DFT results

formula & space group & system & functional & remark & result \\
\hline
amorphous SiO2 with 4.1 OH per nm² & - & reaction O-H* + Si2H6 → O-SiH3* + SiH4, 1.45 nm² cell & r2SCAN+rVV10 & not checked against measurements; one patch of a glass that a learned potential made; the slab has a lower form & net reaction energy with reactants and products at infinite separation -1.11 eV \\
SrAu2Sn2 & P4/nmm & r2SCAN structure & LAK & - & ballistic conductance per unit area across the (001) plane 0.346 ×10¹⁵ S/m²; ballistic conductance per unit area across the (100) plane 0.527 ×10¹⁵ S/m²; ballistic conductance per unit area across the (110) plane 0.512 ×10¹⁵ S/m²; ballistic conductance per unit area across the (101) plane 0.517 ×10¹⁵ S/m²; ballistic conductance per unit area across the (111) plane 0.506 ×10¹⁵ S/m² \\
H$_2$S adsorbed on hydroxylated tetragonal SrTiO$_3$(001), SrO-terminated, with 3.3 OH bridging two Sr and 3.3 lattice OH per nm² & - & coverage 0.83 per nm², reacted: split into SH (on Sr) and H (on O), 1 S-H bond opened & r2SCAN+rVV10 & not checked against measurements; the real surface's reconstruction is left out; the surface is metastable, as it has a lower form; other products may be lower & reactive chemisorption energy, gas-phase reference (negative = exothermic) -1.37 eV \\
wurtzite GaN with Mg on 4.17% of the cation sites and O on 4.17% of the anion sites & - & stress-free, one quasi-random Ga46Mg2N46O2 cell, single domain & hybrid DFT (HSE06) & the same calculation in r2SCAN+rVV10 missed its lab check & piezoelectric strain coefficient d$_{33}$ 2.9 pm/V; piezoelectric strain coefficient d$_{31}$ -1.5 pm/V; piezoelectric strain coefficient d$_{15}$ -3.1 pm/V; d$_{33}$,f of a substrate-clamped film along the c axis 2.12 pm/V \\
first intermediate in the aqueous cleavage of the Si-Si bond of Si(OH)2F-SiH3 (a cluster model of silicon) by F⁻ & - & 3 further explicit waters, etchant at 1 mol/L, associative path; at this point: adduct & B3LYP-D4/C-PCM & - & Si–Si distance to the leaving group 2.350 Å \\
the gas-phase dissociation WF2 → WF + F & - & - & B2GP-PLYP-D3(BJ)//ωB97X-D3(BJ) & not checked against measurements; a ground state's spin is unsure & ΔE$_{diss}$(0 K) 6.54 eV \\
Mg in place of one Pt atom 2.3 Å below the Pt(111) surface & - & - & r2SCAN+rVV10 on rescaled rev-vdW-DF2 geometries & the same calculation in rev-vdW-DF2 missed its lab check on pure metals & E$_f$(Mg_Pt) with respect to solid Mg and Pt -2.92 eV; segregation energy relative to the equivalent site 4.6 Å below the surface (negative if this site is favored) -0.24 eV \\
Co(0001) with 1 ML of H in fcc hollow sites & - & (dimethylamino)trimethylsilane adsorbed, surface cell area 0.84 nm² & transition-state theory on optB88-vdW//r2SCAN+rVV10 & not checked against measurements; another reaction may be faster & Arrhenius desorption activation energy of the intact molecule at 250 °C 0.67 eV; common logarithm of k$_{des}$ in s⁻¹ for the molecularly adsorbed species leaving intact at 150 °C 8.8; common logarithm of k$_{des}$ in s⁻¹ for the molecularly adsorbed species leaving intact at 250 °C 10.3; common logarithm of k$_{des}$ in s⁻¹ for the molecularly adsorbed species leaving intact at 350 °C 11.3; common logarithm of k$_{des}$ in s⁻¹ for the molecularly adsorbed species leaving intact at 450 °C 12.0 \\
aluminum and silicon co-doped monoclinic Hf$_{0.5}$Zr$_{0.5}$O$_2$ (P21/c) on 6.25% and 3.12% of cation sites respectively, with 1.56% of O sites vacant for charge compensation & - & zero stress, one Zr$_{15}$Hf$_{14}$Al$_2$SiO$_{63}$ special quasirandom structure (SQS) & DFT (LDA) & not checked against measurements; the polar phase is strongly distorted & energy relative to the polar orthorhombic Pca2_1 phase -23.3 meV per formula unit \\
bcc-W(110)/C/bcc-W(110) with an interfacial C areal density of 12.3 nm⁻² & - & stack given from the bottom upwards, close-packed rows aligned & DFT (r2SCAN) & an idealized interface & net Bader charge per unit area of the C -18.1 e/nm² \\
the reaction C2H4* → CH2CH* + H* on Si-terminated Mo3Si(110) & - & - & r2SCAN+rVV10//rev-vdW-DF2 & not checked against measurements & reaction energy with each species adsorbed separately 0.14 eV \\
gas-phase reaction BH2I → BHI + H & - & - & CCSD(T)//PBE0-D3(BJ) & not checked against measurements & heat of reaction, ΔH, at 298 K 431.7 kJ mol⁻¹ \\
clean α-Al$_2$O$_3$(0001) surface & - & ordered monolayer of the thiol C2H6S (R-SH → RS* + H*, R = ethyl, H* on a surface anion), 3.41 molecules/nm², 2 per cell & rev-vdW-DF2 & not checked against measurements & energy of reaction per attached molecule starting from the unfunctionalised substrate and the gas (negative if downhill) -1.56 eV; grafting energy per unit area from the vapour onto the ungrafted surface (negative = favourable) -5.3 eV/nm² \\
gas-phase dissociative electron attachment e⁻ + SnHEt → SnEt⁻ + H & - & - & ωB97M-V//ωB97X-D3(BJ) & not checked against measurements & minimum energy thermochemically required for the reaction at 0 K 1.74 eV \\
gaseous NbFCl⁻ & - & triplet, anion of: chlorofluoroniobium & B2GP-PLYP-D3(BJ)//ωB97X-D3(BJ) & the singlet is spin-contaminated, so the true gap is probably about twice this; a ground state's spin is unsure & triplet-to-singlet electronic energy change 0.23 eV \\
cubic In$_2$O$_3$ & - & Cr dopant on an In site, charge +1, spin 1, on the In site with 6 O at a mean 2.19 Å, about C2 symmetry, nucleus: Cr with 6 O at 1.90 to 2.12 Å, part of the defect and with the most spin & hybrid DFT (HSE06) & transition-metal guests' couplings missed their lab check; the orbital term is left out, and may be large & smallest-magnitude principal HFCC A$_{ii}$(⁵³Cr) 13.4 MHz; ⁵³Cr principal hyperfine coupling constant (intermediate in magnitude) 31.0 MHz; largest-magnitude principal value of the ⁵³Cr hyperfine tensor 38.6 MHz; core-polarization contribution to the ⁵³Cr isotropic hyperfine constant 59.4 MHz \\
MoCl(CO)$_2$⁻ + Cl dissociation channel of electron attachment to an isolated MoCl$_2$(CO)$_2$ molecule & - & - & PBE0-D3(BJ)//ωB97X-D3(BJ) & not checked against measurements & minimum energy thermochemically required for the reaction at 0 K 1.57 eV \\
pristine copper (111) substrate & - & intact adsorbed AlBr3, at a coverage of 1.14/nm² & r2SCAN on r2SCAN+rVV10 geometries & - & Φ_(surface+adsorbate) 5.20 eV \\
a single Mo adatom on one layer of pseudomorphic Nb on Ta(110) & - & - & RPBE & the same calculation in r2SCAN+rVV10 missed its lab check on metal adatoms; the added element's arrangement is assumed & E$_b$ of the adatom relative to the free atom (negative = bound) -4.244 eV \\
tungsten silicide (WSi$_2$) & I4/mmm & germanium atoms randomly occupying silicon lattice sites, c = 5.8/100 per lattice site, or 9% relative to Si sites only & r2SCAN on PBEsol geometries & - & N(E$_F$) 0.083 states/(eV atom) \\
Al & Fm-3m & cleavage along the (210) plane, bulk interplanar distance at the cut d = 0.89 Å & DFT (r2SCAN) & - & unrelaxed E$_{sep}$ (opening δ = 0.15 Å) 0.063 J/m²; unrelaxed E$_{sep}$ (opening δ = 0.3 Å) 0.213 J/m²; unrelaxed E$_{sep}$ (opening δ = 0.45 Å) 0.410 J/m²; unrelaxed E$_{sep}$ (opening δ = 0.6 Å) 0.626 J/m²; unrelaxed E$_{sep}$ (opening δ = 0.8 Å) 0.911 J/m²; unrelaxed E$_{sep}$ (opening δ = 1.05 Å) 1.224 J/m² \\
Ru(0001) with a terrace Cl coverage of 4.0 nm⁻² & - & etch step *RuO2Cl + *Cl → RuO2Cl2(g) (the Ru is an adatom, and takes Cl from the terrace), 1.01 nm² supercell & rev-vdW-DF2//r2SCAN+rVV10 & not checked against measurements & reaction energy including product desorption 5.47 eV; ΔE$_{rxn}$ (to adsorbed products) 0.27 eV; desorption energy (E$_{des}$) of the gas-phase product 5.20 eV \\
elementary step MoH* → Mo* + H* over the silicon-terminated (10-11) facet of hexagonal MoSi$_2$ & - & - & RPBE//rev-vdW-DF2 & this method puts whole depositions too far uphill & reaction energy with each species adsorbed separately -0.13 eV \\
CpH adsorbed on Si-terminated PtSi(011) (axes b < a < c) & - & - & RPBE//rev-vdW-DF2 & the same calculation in rev-vdW-DF2 missed its lab check & adsorption energy E$_{ads}$ (negative = bound) -1.18 eV; E$_{form}$ using CH$_4$ gas and H$_2$ gas as references 5.32 eV \\
bare Rh(111) & - & C atom (bonded to 3 H and Al) of intact adsorbed AlMe2(OiPr), coverage 1.01 per nm² & r2SCAN ΔSCF on r2SCAN+rVV10 geometries & its lab check passed, but had no case like this; partly dissociated, with a bond stretched by over 18%; at best metastable, as a reacted form is lower & carbon 1s electron binding energy below the Fermi level after calibration against a single experimental peak 283.19 eV \\
gas-phase reaction LaCp3 + NH3 → LaCp2(NH2) + CpH & - & - & ωB97M-V//PBE0-D3(BJ) & not checked against measurements; the saddle lies below the separated products; the barrier from the reactants' complex may be much higher & enthalpy of activation at 298 K (one step, relative to separated reactants) 93.0 kJ mol⁻¹; activation Gibbs energy ΔG‡ at 298 K and 1 bar for a single step, with separated reactants as the zero of energy 133 kJ mol⁻¹; activation Gibbs energy ΔG‡ at 500 K and 1 bar for a single step, with separated reactants as the zero of energy 161 kJ mol⁻¹; activation Gibbs energy ΔG‡ at 700 K and 1 bar for a single step, with separated reactants as the zero of energy 188 kJ mol⁻¹ \\
pristine iridium (111) substrate & - & C atom (in C14H17Ru; bonded to H and C, and to 2 Ir of the surface) of reacted Ru(EtCp)2 (split into C14H17Ru (on Ir) and H (on Ir)), at a coverage of 0.98/nm² & r2SCAN ΔSCF on r2SCAN+rVV10 geometries & its lab check passed, but had no case like this; other products may be lower & carbon 1s electron binding energy below the Fermi level after calibration against a single experimental peak 283.64 eV \\
a-InGaZnO$_4$ (cooling rate 270 K/ps) & - & In atom (bonded to 6 O at 2.08 to 2.37 Å), non-defective cell, melt-quench realization 5 & LAK on r2SCAN geometries & such values missed their lab check, which had only other elements; a learned potential made the glass; the sign means little, as η is near 1 & QCC C_Q for In-115 -126 MHz \\
amorphous indium gallium zinc oxide with an atomic ratio of In:Ga:Zn = 2:1:1 & - & O atom (bonded to 3 In and 1 Zn; 3.62 Å from the defect) at interstitial H (charge -1; as H on metal; nearest metals Ga at 1.6 Å, Zn at 2.4 Å, In at 2.7 Å, In at 3.3 Å and In at 3.3 Å) & DFT (r2SCAN) & such values missed their lab check; a learned potential made the glass; usually not the lowest form at this charge & ¹⁷O C_Q -3.01 MHz; quadrupolar asymmetry parameter η$_Q$ 0.47 \\
fully strained (unrelaxed in-plane) epitaxial Al layer on Mo(100) & - & 1 ML coverage & r2SCAN+rVV10 & the slab's magnetism may be an artefact & work function 3.50 eV; d$_{min}$(first layer–Mo_sub) 2.64 Å; QTAIM (Bader) charge per atom of the first layer 0.75 e; size of the outermost atomic layer's Hirshfeld spin moment, per atom 0.00 μB \\
Pca21-phase HfO$_2$ in which Zr fills adjacent cation planes normal to a in turn, on 50% of the cation sites & - & σ = 0, Hf$_{16}$Zr$_{16}$O$_{64}$ cell, uniform +P → tetragonal → −P switching & DFT (r2SCAN) & not checked against measurements & energy barrier for polarization reversal 60.4 meV per formula unit; reaction energy of polarization switching, E$_{final}$ − E$_{initial}$, without dopant rearrangement 0.0 meV per formula unit; P$_{sp}$ (half the switching charge along c) 52.1 μC/cm2 \\
surface dissociation step N(CH$_3$)$_2$* + * → CH$_3$NCH$_2$* + H* on Al/Ir-terminated IrAl(110) & - & - & optB88-vdW//rev-vdW-DF2 & not checked against measurements & reaction energy with each species adsorbed separately -0.45 eV \\